First-principles data

compound  symmetry  system  functional  remark  result  lab value
rutile RuO2  -  Mo_Ru center, site fraction 1/8  r2SCAN  -  substitution energy E_sub -2.64 eV  -
Ba2CuZn  R3m, No. 160  (11-20) surface, 4.5 Å thin film  vdW-DF  doubtful: it includes the strain energy of another functional's geometry  E_surf 0.67 J m-2  -
MgZn2SSe2  P3m1, No. 156  (11-20) surface, 4.0 Å thin film  optPBE-vdW  -  EA 3.62 eV  -
ordered Mg2Si0.75Ge0.25  Pm-3m, No. 221  -  GW (G0W0 from HSE06)  -  theoretical bandgap 0.51 eV  -
Ag5Cu2  I4/mmm, No. 139  Ag_i× center, 35-atom supercell  TM  -  N(E) within ~0.4 eV of EF 0.278 states/eV per atom  -
Ta9Co2S6  P-62m, No. 189  Fe_Co center, site fraction 1/4  OFR2  -  N(E) within ~0.4 eV of EF 0.517 states/eV per atom  -
half-Heusler TiPtGe  -  Co_Ti center, site fraction 1/8  WC  doubtful: the moment doesn't fit the electron count, so bands are partly filled on this k-mesh  total spin magnetic moment of the cell 3.859 μB; maximum local spin moment 2.176 μB  -
alpha-SrSiO3  C2/c  -  HISS  -  theoretical widest gap in the density of states around EF 7.364 eV; theoretical HOMO-LUMO energy gap ΔEHL 7.364 eV  -
Tl2InBiBr6  R3, No. 146  I_Br center (site 2 of 2), site fraction 1/18  MS0  -  theoretical widest gap in the density of states around EF 1.675 eV; theoretical HOMO-LUMO energy gap ΔEHL 1.675 eV  -
Mn2Ga5  P4/mbm  (100) surface, 4.3 Å film  r2SCAN  doubtful  near-EF spin polarization -10.66 %  -
PtB  I4/mmm  (100) surface, 9.5 Å film  PET-MAD-S 1.6 (machine-learned potential)  -  E_surf 2.17 J m-2  -
YAgOSe  R-3m  (11-20) surface, 9.9 Å film  HSE06  -  theoretical lowest direct band-gap energy E_dir 1.910 eV  -
FeCo5  P4/mmm  (110) surface, 10.4 Å film  PBEsol  -  N(E) within ~0.2 eV of EF 1.156 states/eV per atom; near-EF spin polarization -65.81 %; maximum local spin moment 2.899 μB  -
Fr2NiCl6  Fm-3m, No. 225  -  r2SCAN  -  unit-cell parameter a 10.44 Å  -
RhAs  -  (100) film, about 11 Å thick, with P for the outermost As  PBEsol  -  work function 5.21 eV  -
YMn2Ge2  I4/mmm, No. 139  V_Ge× center, 25-atom supercell  LDA+SOC  -  N(E) within ~0.4 eV of EF 0.930 states/eV per atom; total spin magnetic moment of the cell 24.96 μB; maximum local spin moment 2.760 μB; magnitude of the largest atomic orbital magnetic moment 0.025 μB  -
R-Nb2O5  -  As_O center (next to 2 Nb), site fraction 1/30  r2SCAN  -  theoretical widest gap in the density of states around EF 1.132 eV; theoretical HOMO-LUMO energy gap ΔEHL 0.000 eV  Nb2O5 (phase not stated): band gap 3.4 eV (n-type)
Y6N5F  C2/m, No. 12  (010) surface, 15.5 Å thin film  SevenNet-0 (machine-learned potential)  -  E_surf 1.90 J m-2  -
NbNiCuAl  F-43m  -  SevenNet-0 (machine-learned potential)  -  minimum optical phonon frequency ω_min at the Γ point (imaginary modes negative) 74.55 1/cm  -
OsRuP4  P2/m, No. 10  -  PBEsol  -  minimum optical phonon frequency ω_min at the Γ point (imaginary modes negative) 174.3 1/cm  -
Ge2Si  C2221  Al substituting for Ge (site 2 of 3), 1 in 32  HSE06  -  theoretical widest gap in the density of states around EF 1.130 eV; theoretical HOMO-LUMO energy gap ΔEHL 0.000 eV  -
IrWO5  Amm2, No. 38  V_Ir× center, vs. pure elements, 28 atoms/cell  PBEsol  -  E_f 1.62 eV  -
BaSr3S4  P4/mmm  (110) surface, 12.2 Å film  r2SCAN+D3(BJ)  -  ionization potential (IP) 4.49 eV  -
ZrAuAl2  Cmcm, No. 63  (100) surface, 10.2 Å thin film  PBEsol  -  work function 4.42 eV  -